K2 Pt3 Tl5 (P6/mmm, #191) by r²SCAN => ΔE$_f$ -0.19 eV per atom
double perovskite barium magnesium tungstate (Fm-3m, #225) by r²SCAN => ΔE$_f$ -3.01 eV per atom
B16 H1 Ir16 La4 (P-4, #81), no spin by r²SCAN => ΔE$_f$ -0.59 eV per atom
Ba1 Pt1 Rb1 Sr1 (P3m1, #156) by r2SCAN+rVV10 => ΔE$_f$ -0.45 eV per atom
Pt6 Sn1 Zr1 (Fm-3m, #225) by r²SCAN => ΔE$_f$ -0.72 eV per atom
LaTc4Si2 (Cmmm) by GGA-PBE => ΔE$_f$ -0.50 eV per atom
Ca1 H1 Ni1 Si1 (P4/nmm, #129) by r2SCAN+rVV10 => ΔE$_f$ -0.59 eV per atom
Ca2MgNi2 (R-3) by GGA-PBE => ΔE$_f$ -0.10 eV per atom
Ca1 Dy1 Si2 (Pmmn, #59) by r²SCAN => ΔE$_f$ -0.75 eV per atom
zinc sulfate (ZnSO$_4$) (Cmcm, #63) by r2SCAN+rVV10 => ΔE$_f$ -1.62 eV per atom [experiment: ZnSO4 (orthorhombic, Pnma): formation enthalpy = -982.8 kJ/mol, or -1.698 eV/atom (298 K)]
P1 Tl1 Zr2 (R-3m, #166) by r2SCAN+rVV10 => ΔE$_f$ -0.92 eV per atom
Au5 Rb1 Sn4 (P-3m1, #164) by GGA-PBE => ΔE$_f$ -0.18 eV per atom
K1 Li1 O1 (Cmce, #64) by r2SCAN+rVV10 => ΔE$_f$ -1.40 eV per atom
H1 In1 O5 Se1 (P-1, #2) by r²SCAN => ΔE$_f$ -1.14 eV per atom
Ag1 K1 Lu2 S4 (R3m, #160) by r²SCAN => ΔE$_f$ -1.82 eV per atom
Pb1 Pd2 Tm2 (P4/mbm, #127) by r²SCAN => ΔE$_f$ -0.92 eV per atom
Co4 Hf1 Mg2 Si4 (I4/mmm, #139) by GGA-PBEsol => ΔE$_f$ -0.62 eV per atom
AuBO3 (C2/c) by r2SCAN+rVV10 => ΔE$_f$ -1.29 eV per atom
GaZrTaO6 (P42nm) by PBE+D3 => ΔE$_f$ -2.75 eV per atom
Na3Mg2SbO6 (C2/m) by r2SCAN+rVV10 => ΔE$_f$ -2.30 eV per atom
Ga1 O3 Rh1 (R-3, #148) by r²SCAN => ΔE$_f$ -1.43 eV per atom
BeCrO4 (I-4) by r2SCAN+U => ΔE$_f$ -2.04 eV per atom
F4 Sn1 Sr1 (P4/nmm, #129) by r2SCAN+rVV10 => ΔE$_f$ -3.36 eV per atom
Ca4 La1 O5 (I4/m, #87) by r²SCAN => ΔE$_f$ -3.10 eV per atom